{"formula": "B₄Mg", "sg": "Pnma, orthorhombic", "xc": "AFQMC on cohesion (with the RPA's size correction)", "auxiliary-field QMC cohesive energy E_coh [eV atom⁻¹]": 5.25, "correlation fraction of the cohesive energy (E_coh^corr/E_coh) [%]": 28}